Ta3O (11-23) (R-3c) | r²SCAN | E_vac − E_F 4.3 eV